According to SevenNet-l3i5 (machine-learned potential), ordered Al0.5Ga0.5P (space group P-4m2, no. 115) has a ΔH_mix relative to AlP (F-43m) and GaP (F-43m) of -3.457 meV per atom.
At the revPBE level, ordered Al0.75Ga0.25P (space group P-43m, no. 215) (remark: doubtful: it includes the strain energy of another functional's geometry) shows a ΔH_mix relative to AlP (F-43m) and GaP (F-43m) of 2.101 meV per atom.